Computed values

Bi6Cl5CuS19Zr6 (Pmn21, orthorhombic)
functional: r2SCAN+rVV10
crystal density: 4.85 g/cm³
signed distance to the hull of all other phases (positive above): 42 meV per atom
cohesive energy per atom: 4.46 eV per atom

TiPt3 (P63/mmc)
functional: DFT (r2SCAN)
bulk modulus K: 257 GPa

AlCsLiNaO3 (Cc, monoclinic)
functional: PBE0
average volume per atom: 15.2 A^3/atom

AsFe4Ge (P-62m, hexagonal)
functional: DFT (r2SCAN)
crystal density: 6.47 g/cm³
signed distance to the hull of all other phases (positive above): 130 meV per atom
cohesive energy per atom: 4.19 eV per atom
DOS at E_F: 0.50 per eV per atom